1. amorphous 3:2:1 indium-gallium-zinc oxide, Zn atom (bonded to 5 O at 2.01 to 2.16 Å), pristine structure from quench run 1: r2SCAN with semicore states (remark: such values missed their lab check; a learned potential made the glass) quadrupole coupling C_Q of ⁶⁷Zn -12.8 MHz